First-principles data

Calculations on monoclinic Na₃Y(BO₃)₂ [P2₁/c] with G0W0 from r2SCAN yield a least direct gap by G0W0 from r2SCAN of 6.69 eV and an excess of the least direct gap over the band gap by G0W0 from r2SCAN of 0.00 eV. With time-dependent LDA, we obtain for tetragonal TaW₄ [I4/m] a main peak of electron energy loss by TDDFT of 24.9 eV. With Boltzmann equation in PET-OMat, on a structure that the potential relaxed and DFT didn't, we obtain for Pb2YSbO6 [C2/c] (temperature: 300) a share of the lattice thermal conductivity that is tunnelling between modes at 300 K by the Boltzmann equation in a learned potential of 46 %, a share of the heat-carrying phonons' scattering that is by four-phonon collisions at 300 K by the Boltzmann equation in a learned potential of 14 % and a free path beyond which half of the heat is carried at 300 K by the Boltzmann equation in a learned potential of 1.5 nm. With r2SCAN meta-GGA, we obtain for trigonal KSbTeO₆ [P312] (temperature: 300) a share of the heat-carrying phonons' scattering that is by four-phonon collisions at 300 K by the Boltzmann equation in r2SCAN of 10 % and a free path beyond which half of the heat is carried at 300 K by the Boltzmann equation in r2SCAN of 33.2 nm. Calculations on LaHO [F-43m] with r2SCAN meta-GGA yield a volume of 15.2 Å³/atom. With r2SCAN meta-GGA, we obtain for tetragonal NaZnP [P4/nmm] a net magnetic moment of 0.00 μB/atom. Calculations on cubic Ba₆Sn₂C [Fm3̄m] with r2SCAN meta-GGA yield a density of 5.13 g/cm³ and a cohesive energy of 3.31 eV/atom. With G0W0 with spin-orbit coupling, we obtain for K2LiAlH6 [Fm-3m] a calculated band gap of 5.16 eV.